{"compound": "GaAlN₂", "space_group": "Pmc2₁", "system": "neutral Ga vacancy (V_Ga), 32-atom cell", "method": "PW91", "net spin moment of the cell [μB]": 3, "largest spin moment on one atom [μB]": 0.229}
{"compound": "SnSiGe2", "space_group": "R3m", "system": "(11-20) surface, 4.2 Å film, hydrogen-capped", "method": "DFT (LDA)", "calculated smallest direct gap [eV]": 2.025}
{"compound": "wurtzite AlP", "space_group": "P63mc", "system": "(10-10) surface, 10.0 Å film", "method": "AM05", "remark": "doubtful: it includes the strain energy of another functional's geometry", "surface energy [J/m2]": 0.85}
{"compound": "L10 NiPt(1 1 0)", "system": "11.4 Å film", "method": "DFT-PBEsol", "surface energy [J/m2]": 2.45}